Computed values

formula	symmetry	case	functional	remark	result
unsupported 6-cation-layer HfO$_{2}$ (010) slab cleaved from the monoclinic P21/c phase	-	3 H$_{2}$O adsorbed on each surface per 26 Å² cell	r²SCAN+rVV10	not checked against measurements; some molecules are loosely bound and turn easily; sensitive to the arrangement of H; the k-mesh can miss a band edge	ionization energy averaged over both surfaces 5.79 eV; EA (average of both surfaces) 1.07 eV; calculated VBM–CBM gap (counting any surface states) 4.72 eV
uncovered (111) face of CoSi$_{2}$ with a terminal silicon–cobalt–silicon trilayer	-	surface Co atom (bonded to 7 Si, and to Ge of the adsorbate; 0.5 Å below the adsorbate-free surface's top heavy atom) beside reacted GeH4 (split into GeH2 (on Co and Si) and 2 × H (on Si)), adsorption density 0.91 nm⁻²	PBEsol ΔSCF on r²SCAN+rVV10 geometries	its lab check passed, but had no case like this; its calibration, in a metal, may not carry over; other products may be lower	Co 2p3/2 binding energy (referenced to the Fermi level, calibrated to one measured line) 778.67 eV
gas-phase reaction Ti2Br8 → 2 TiBr4	-	-	rev-vdW-DF2//PBE0-D3(BJ)	not checked against measurements	298 K dissociation enthalpy 7.1 kJ mol⁻¹
tetragonal (P42/nmc) ZrO2 with Al on 3.12% of the cation sites and Ta on 3.12% of the cation sites	-	stress-free, one quasi-random Zr30AlTaO64 cell	HSE06	not checked against measurements	calculated VBM–CBM gap (counting any defect levels) 5.70 eV
the aqueous cleavage of the Si-O bond of SiF3-OSi(OH)3 (a cluster model of SiO2) by HF with HCl	-	3 further explicit waters, etchant at 1 mol/L, its parts already together, associative path	LC-ωPBE-D3(BJ)/SMD//B3LYP-D4	this method missed its lab check	ΔG$_{TS4}$ relative to the sum of the isolated reactants (Si-O scission, T = 25 °C) 28.7 kJ mol⁻¹; ΔG(separated reactants → product complex) at 25 °C 23.4 kJ mol⁻¹
α-quartz SiO2	P3221	Zr on Si's site next to interstitial H, charge 0, spin 1/2, about C1 symmetry, nucleus: Zr with 4 O at 1.93 to 2.19 Å, part of the defect and with the most spin	PBEsol on HSE06 geometries	hardly checked against measurements for such a metal; this charge is never the stable one; much of the isotropic part may be the PAW potential's error; the isotropic part is numerically unsure by about 3 MHz; the orbital term is left out, and may be large; the isotropic part lacks core polarization	isotropic component of the ⁹¹Zr hyperfine tensor -329 MHz
porous OSG low-k dielectric (SiCOH) with Si:CH3 = 3:2 (represented by Si$_{27}$C$_{18}$O$_{45}$H$_{54}$)	-	one Xe atom, diffusion bottleneck in a single cell, its center 2.45 Å from the closest atom of the guest-free glass, closest contact d(Xe–H) = 2.88 Å	r²SCAN+rVV10	not checked against measurements; the glass is a bond-switching model; the top is approximate, as no saddle converged	activation energy for permeation, from the gas phase to the top of the easiest path through the glass -0.07 eV; diffusion barrier (highest point on the lowest-barrier path through the glass, relative to the lowest-energy site) 0.25 eV; permeation-barrier zero-point correction ΔE$_{ZPE}$ 0.01 eV
Mo(110) with a single Mo adatom	-	-	r²SCAN+rVV10	-	shortest interatomic distance to Mo at the equilibrium adsorption site (lowest in energy) 2.39 angstrom; adsorption height at the most stable site, measured from the clean surface's topmost atom 1.81 angstrom; Bader charge at the most stable site -0.11 e; adatom local spin magnetic moment, magnitude, by Hirshfeld analysis at the energetically most favorable site 0.00 Bohr magnetons
HfO$_{2}$ with the monoclinic P21/c structure, Sc acceptors on 6.25% of the cation sublattice, O-site vacancies (1.56%) providing charge compensation	-	-3% biaxial strain relative to the polar phase's (001) plane, lowest-energy orientation for this phase, one Hf$_{30}$Sc$_{2}$O$_{63}$ SQS cell	PBEsol	not checked against measurements	tr(ε^S)/3 (static, relative) 17.0; static permittivity normal to the film at fixed strain, with its long axis along the film's normal and its twofold axis in the film's plane 15.0; average ion-clamped dielectric constant ε$_{∞}$ 4.98; minimum principal value of the static relative permittivity tensor at fixed strain 14.6; intermediate principal component of the static permittivity tensor (clamped) 17.7; highest principal static relative permittivity at constant strain 18.7
fluorinated m-ZrO$_{2}$($\bar{1}$11) with 18.0 F/nm²	-	reaction ZrBr3* + F* → Zr vacancy + ZrFBr3(g) at a top Zr atom (originally bonded to already come out onto the surface, 6.4 Å from its site, and has 6 F), rebuilt surface, 1.33 nm² simulation cell	r²SCAN+rVV10	not checked against measurements; a state may be metastable; the surface has many rebuilt forms, and lower ones may exist; the surface is metastable, as it has a lower form	energy change on desorption of the etch product 2.37 eV
hcp Ru(0001) with one adsorbed N atom per cell	-	101 Å² surface cell	LAK + Boltzmann transport	the same calculation in r2SCAN missed its lab check	fraction of drift momentum lost in surface scattering, 1 - p (0 if specular) 0.441; resistivity increase due to surface scattering times film thickness, per surface, for thick films 3.16 μΩ cm nm; diffuse scattering cross-section per defect, σ$_{diff}$ 41.1 Å²; increase in ρt over the clean surface, normalized to 1 defect per nm² 2.94 μΩ cm nm
gas-phase dissociative electron attachment e⁻ + AsH2(OSiMe3) → AsH2⁻ + OSiMe3	-	-	r²SCAN-D4//ωB97X-D3(BJ)	not checked against measurements	0 K thermochemical threshold energy 2.04 eV
CH$_{3}$CH(CH$_{3}$)NCH/Ni(111)	-	-	r²SCAN+rVV10//rev-vdW-DF2	the same calculation in rev-vdW-DF2 missed its lab check	energy of formation from CH$_{4}$(g), NH$_{3}$(g) and H$_{2}$(g) 3.14 eV
Si(100)-(2×1) with H-Si-Si-H surface dimers (one H per dimer atom)	-	reaction Si-H* + Hacac → Si-acac* + H2 (Hacac = acetylacetone (enol)), 1.18 nm² supercell	r²SCAN+rVV10	this method missed its lab check on barriers; a higher saddle may lie on the way	energy barrier with respect to the adsorbed state 1.28 eV; apparent barrier (transition state vs. separated reactants) 0.90 eV
amorphous In-Zn oxide (In:Zn = 1:1)	-	O atom (bonded to 3 In; 3.63 Å from the defect) at an O vacancy holding one H (charge +1; as H on metal; the missing O was bonded to 4 In; nearest metals In at 2.1 Å, In at 2.1 Å, In at 2.4 Å, In at 2.5 Å and In at 3.6 Å)	LAK on r²SCAN geometries	such values missed their lab check; a learned potential made the glass	C_Q (e²qQ/h) of ¹⁷O 4.91 MHz
TiB2	P6/mmm	W migration by the vacancy mechanism, on Ti's site, paired with a vacancy of Ti, rich limits set by the pure elements or spontaneous vacancies, ignoring other compounds	optB86b-vdW on r²SCAN geometries	the same calculation in r2SCAN missed its lab check; may not be converged with the cell's size; diffusion in real samples may be far faster	activation energy of diffusion with equilibrium vacancies, Ti-rich 12.31 eV; activation energy of diffusion with equilibrium vacancies, B-rich 9.02 eV
amorphous gallium-zinc oxide (1:1 Ga:Zn)	-	O atom (bonded to 1 Ga and 2 Zn at 1.83 to 1.97 Å), defect-free quenched configuration #2	LAK on r²SCAN geometries	such values missed their lab check; a learned potential made the glass	C_Q (e²qQ/h) of ¹⁷O 4.17 MHz
12-formula-unit anatase TiO$_{2}$ cell containing 1 Mg_Ti and 1 oxygen vacancy (V_O)	-	most stable configuration found, fully relaxed cell	r²SCAN+rVV10	this method missed its lab check; these methods wrongly put other TiO2 phases below rutile	energy with the rutile phase taken as zero -4.6 meV per formula unit
free pair of neutral calcium and xenon atoms	-	zero of energy at infinitely separated atoms, lowest electronic state obtained	scalar-relativistic MP2	not checked against measurements	potential energy of interaction with the atoms 3.25 Å apart 0.296 eV; potential energy of interaction with the atoms 3.5 Å apart 0.165 eV; potential energy of interaction with the atoms 3.75 Å apart 0.083 eV; potential energy of interaction with the atoms 4 Å apart 0.032 eV; potential energy of interaction with the atoms 4.4 Å apart -0.009 eV
NF3 adsorbed on a free monolayer of MoS2	-	coverage 0.72 per nm², intact	r²SCAN+rVV10	-	deformation energy of the substrate 0.00 eV; adsorbate strain energy (distortion/interaction analysis) 0.00 eV; ΔE$_{int}$ of the deformed adsorbate and slab -0.17 eV; E$_{c}$^nl contribution to E$_{ads}$ -0.14 eV; change in zero-point energy upon adsorption 0.01 eV; highest harmonic wavenumber of the adsorbate 1037 cm⁻¹
free pair of neutral indium and rhenium atoms	-	lowest state identified, spin-unrestricted SCF	scalar-relativistic r²SCAN	-	⟨S²⟩ at 1.5 Å 2.04; ⟨S²⟩ at 1.6 Å 2.53; ⟨S²⟩ at 1.8 Å 6.11; ⟨S²⟩ at 2 Å 6.16; ⟨S²⟩ at 2.2 Å 6.26; ⟨S²⟩ at 2.4 Å 6.11
interstitial Li atom in densified a-SiO$_{2}$	-	E$_{F}$ halfway between the valence and conduction band edges	r²SCAN+rVV10 on r²SCAN geometries	not checked against measurements; the glass is a bond-switching model	stable charge state q 1 e
initially bare cubic TaN(100), after adsorbing 20.8 Cl per nm²	-	reaction Cl(g) → Cl(surface), 0.77 nm² cell	r²SCAN+rVV10	not checked against measurements; a rebuilt layer, which a real surface needn't reach; r2SCAN+rVV10's magnetism here may be an artefact; the slab may be too thin; the starting surface has a lower form	coverage-averaged reaction energy, 0 → this coverage -3.63 eV
wurtzite AlN with 16.7% Ca and 16.7% Ge on the cation sublattice	-	relaxed lattice parameters and positions (zero stress), one Al$_{32}$Ca$_{8}$Ge$_{8}$N$_{48}$ SQS, no configurational averaging	LDA	the same calculation in r2SCAN+rVV10 missed its lab check	ε$_{∞}$ perpendicular to c 5.04; electronic dielectric constant along [0001] 5.18